DFT results

According to r²SCAN ΔSCF on r²SCAN+rVV10 geometries, an N atom (in C8H24N4Ta; bonded to 2 C and Ta) of the adsorbed product of the step Ta(NMe2)5 → Ta(NMe2)4* + NMe2* on bare Mo(110) (coverage 0.89 per nm²) (remark: not checked against measurements; the product may have lower forms; the hole is probably overscreened in this small cell; a charge-transfer final state, so the main line may lie higher) has a core-level N 1s binding-energy shift (relative to N bonded to 2 C and Ta in gaseous Ta(NMe2)5, a mean over 5 such atoms, after adding the adsorbate-free surface's work function) of 0.37 eV and a final-state (screening) part of the N 1s shift (relative to N bonded to 2 C and Ta in gaseous Ta(NMe2)5, a mean over 5 such atoms, after adding the adsorbate-free surface's work function) of -1.67 eV.
At the DD-RSH-CAM level, Sr on Hf's site in monoclinic HfO2 (P21/c) (remark: this charge state isn't settled) shows a nearest-neighbour distance d_NN of Sr (neighbour: O), charge +2 of 2.29 Å and a displacement of Sr from the lattice site in charge state +2 of 0.74 Å.
According to DD-RSH-CAM + a hydrogenic model with r²SCAN's band mass, P on Pb's site in galena (PbS) (Fm-3m) (remark: spin-orbit coupling matters here, and is left out; this method missed its lab check) has a (+1/0) level relative to the valence band maximum of 0.59 eV and a (+1/0) level's depth below the conduction band minimum of 0.00 eV.
At the r²SCAN on HSE06 geometries level, a nearest-neighbor N_O–Cu_i pair in alpha-aluminium oxide (R-3c) (charge -1, spin 1/2, about C1 symmetry, nucleus: Cu with 1 N at 1.93 Å, 3 O at 2.01 to 2.29 Å and 2 Al at 2.12 to 2.25 Å, part of the defect, 2.12 Å from the atom with the most spin) (remark: transition-metal guests' couplings missed their lab check; this charge is never the stable one) shows a ⁶³Cu isotropic hyperfine constant of 2683 MHz and an anisotropic part (A∥ − A_iso)/2 of the ⁶³Cu hyperfine interaction of 71.1 MHz.
According to DFT-r2SCAN, Ru occupying an Al site at the coincidence-site-lattice Σ3 (112)[1-10] symmetric tilt boundary in L1_2 Al3Sc (preferred segregation site, areal solute density 1/1.64 nm⁻²) has a distance between the ruthenium solute and its closest aluminum neighbor of 2.56 Å, a distance between the ruthenium solute and its closest scandium neighbor of 2.73 Å, a net atomic charge of the Ru solute (Bader) of -3.25 e and a ruthenium solute atomic volume from Voronoi analysis of 14.9 Å^3.
At the r²SCAN+rVV10 on r²SCAN geometries level, a single interstitial W atom in a-Si2N2O (Fermi level at the middle of the band gap) (remark: not checked against measurements; a learned potential made the glass; no lower charge was tried; the guest binds to a flaw of the glass in some cells) shows an energetically favored charge state of 0.00 e.
According to DFT-r2SCAN, Ni_i in vanadium mononitride (P-6m2) has a net Bader charge of nickel of -0.06 e, a local magnetic moment on Ni of 0.13 Bohr magnetons, a relaxation volume ΔV_rel of 14.7 Å^3, a closest Ni-N contact of 1.76 Å and a closest Ni-V contact of 2.20 Å.
At the PBEsol ΔSCF on r²SCAN+rVV10 geometries level, a C atom (bonded to H, 2 C and Ru; one of 5 alike) of intact adsorbed RuCp2 on pristine Ru(0001) (coverage = 0.99/nm2) (remark: its lab check passed, but had no case like this; partly dissociated, with a bond stretched by over 18%; a charge-transfer final state, so the main line may lie higher) shows a C 1s binding energy (referenced to the Fermi level, calibrated to one measured line) of 284.87 eV.
According to DFT-r2SCAN, an isolated [10-10] wire in vacuum, 1.05 nm in diameter, of rhenium (P63/mmc) (28 atoms per unit cell) (remark: magnetic here, unlike the bulk, perhaps spuriously; functionals differ widely on its moments) has a highest atom-resolved magnetic moment of 0.33 Bohr magnetons, a minimum local magnetic moment (negative if antiparallel to the largest) of 0.00 Bohr magnetons and a sum of local magnetic moments per 28-atom cell of 2.44 Bohr magnetons.
At the PBEsol (partly with r²SCAN force constants) + T-matrix level, Bi_C in 4H-carborundum (polytype 4H, h site of the C sublattice, defect charge +1) (remark: not checked against measurements; the defect's scattering is probably a little low; a charged defect's resonance can depend on the cell's size; from a small supercell, whose images affect the defect strongly) shows a lowest resonant phonon-scattering frequency, sharp or broad, from the scattering phase shifts of 2.9 THz.
According to r²SCAN+rVV10, a cluster of 6 Pd atoms on α-cristobalite SiO2(101) terminated by 2.4 OSi(CH3)3 and 2.4 OH groups per square nanometer (remark: this method missed its lab check; reactions weren't searched for, so a lower one may exist) has an energy of the surface-bond-breaking configuration relative to the lowest-energy intact configuration of 0.05 eV.
At the r²SCAN on HSE06 geometries level, S_O in monoclinic zirconium oxide (charge +1, spin 1/2, on the O site with 3 Zr at a mean 2.09 Å, about C1 symmetry, nucleus: Zr with 6 O at 2.06 to 2.27 Å and 1 S at 2.45 Å, 2.45 Å from the atom with the most spin) (remark: this charge is never the stable one; the sign means little, as η is near 1) shows a ⁹¹Zr quadrupole coupling constant C_Q of 34.8 MHz.
According to r²SCAN+rVV10, a shorted metal-ferroelectric-metal structure of Pca2_1 Hf0.5Zr0.5O2(001) with W(110) as top and bottom electrodes (8 cation planes thick, ordered alloy, bcc W strained to fit the film, abrupt single-domain model, polarization counted from cubic fluorite, with V in place of all the outermost cations and 1/2 O added for each outermost cation at its top interface, polarized away from the top interface, planes counted from the interface that the polarization points away from) (remark: not checked against measurements) has an out-of-plane polar displacement of cations relative to anions in cation layer 1 of 0.12 Å, an out-of-plane polar displacement of cations relative to anions in cation layer 2 of 0.26 Å, an out-of-plane polar displacement of cations relative to anions in cation layer 3 of 0.28 Å, an out-of-plane polar displacement of cations relative to anions in cation layer 4 of 0.29 Å, an out-of-plane polar displacement of cations relative to anions in cation layer 5 of 0.29 Å and an out-of-plane polar displacement of cations relative to anions in cation layer 6 of 0.30 Å.
According to DFT-HSE06, the Si vacancy near the interface of a SiO2 layer on 4H-SiC(11-20) (at a depth of 5.3 Å in the 4H-SiC from interface 1, site bound to 4 C) (remark: one site in one model; the defect moves or rebonds away from this site) has a net magnetic moment (spin only) in charge state +1 of 1 Bohr magnetons, a shortest C···C separation across the vacancy, charge state +1 of 1.56 Å and a max. Hirshfeld spin per atom (C, q = +1) of 0.47 Bohr magnetons.
According to r²SCAN ΔSCF on r²SCAN+rVV10 geometries, a C atom (in C2H6Ga; bonded to 3 H and Ga) of the adsorbed product of the step GaMe3 → GaMe2* + Me* on pristine Ta(110) (coverage = 0.81/nm2) (remark: its lab check passed, but had no case like this; the product may have lower forms) has a C 1s binding energy (referenced to the Fermi level, calibrated to one measured line) of 283.54 eV.
According to harmonic transition-state theory on rev-vdW-DF2, the reaction Ni(EtCp)2* → Ni(cyclo[C(CHCH3)CHCHCHCH])(EtCp)* + H* on Ni/Si-terminated NiSi(111) precovered with 2.6 N(CH3)2 per nm² (cell cross-section 1.54 nm^2) (remark: this method missed its lab check on clean surfaces' barriers; any barrier to entering the layer is left out; may be too fast, as any rise to the separated fragments isn't counted) has a log10 γ (reaction probability per gas-phase collision with the surface, no blocking by the layer, 300 °C) of -2.1.